First-principles data

We ran r²SCAN on Sc2Ag [#139] (remark: the magnetic order is undecided) and found that its highest magnetic moment on any atom is 0.47 Bohr magnetons, its μ0M is 0.30 T, its absolute spin polarisation at the Fermi level is 43 % and its energy advantage of parallel spin alignment over the best alternative arrangement is 0.1 meV per magnetic atom.
We ran r²SCAN on Mn2Pd6B [#123] and found that its highest magnetic moment on any atom is 4.34 Bohr magnetons, its μ0M is 0.84 T, its absolute spin polarisation at the Fermi level is 52 % and its energy advantage of parallel spin alignment over the best alternative arrangement is 29 meV per magnetic atom.
We ran r²SCAN on Mo4Co4Si7 [#139] and found that its highest magnetic moment on any atom is 0.35 Bohr magnetons, its μ0M is 0.00 T, its absolute spin polarisation at the Fermi level is 0.00 % and its energy advantage of parallel spin alignment over the best alternative arrangement is -4 meV per magnetic atom.
When Cs2NiFeO4 [#14] is calculated with r²SCAN+U, the highest magnetic moment on any atom is 3.63 Bohr magnetons, the μ0M is 0.00 T and the energy advantage of parallel spin alignment over the best alternative arrangement is -343 meV per magnetic atom.